First-principles data

r²SCAN predicts that the yttrium scandium hydride YScH3 (space group Fd-3m, cubic) has a theoretical density of 3.68 g/cm3, an energy above the convex hull of competing phases of 58 meV per atom, an atomization energy per atom of 3.68 eV per atom and a N(EF) of 0.39 per eV per atom.